{"formula": "rock-salt LuTe", "sg": "Fm-3m", "case": "at: X", "xc": "a learned potential, harmonic, on a structure that the potential relaxed and DFT didn't", "MLIP-predicted lowest ω_opt(Γ) (< 0 if imaginary) [1/cm]": 154, "ω_max(Γ) (MLIP, no LO-TO splitting) [1/cm]": 154, "lowest phonon frequency at cell-doubling wavevectors from a machine-learning potential (negative if imaginary) [1/cm]": -38, "imaginary soft-mode frequency from an ML potential (most negative value, 0 if none) [1/cm]": -38, "phonon ω_max (MLIP) [1/cm]": 161, "machine-learned force field (MLFF) lowest vibrational frequency ω_min at the X point of the Brillouin zone (imaginary values given as negative) [1/cm]": -38}
{"formula": "ZrSeO3F2", "sg": "Pnma", "xc": "a learned potential, harmonic, on a structure that the potential relaxed and DFT didn't", "MLIP-predicted lowest ω_opt(Γ) (< 0 if imaginary) [1/cm]": 34, "ω_max(Γ) (MLIP, no LO-TO splitting) [1/cm]": 943, "lowest phonon frequency at cell-doubling wavevectors from a machine-learning potential (negative if imaginary) [1/cm]": 27, "phonon ω_max (MLIP) [1/cm]": 975, "MLIP ratio of the top to the bottom of the first phonon gap (1 if gapless)": 1.24, "ZPE (MLIP) [meV atom⁻¹]": 66.3}